Simulation summary

Sr2Mg(BO3)2 (R-3m) | r2SCAN meta-GGA | splitting of the top two valence bands: 0.22 eV
rubidium sodium gallium fluoride Rb$_2$NaGaF$_6$ (Fm-3m) | r2SCAN meta-GGA | splitting of the top two valence bands: 0.00 eV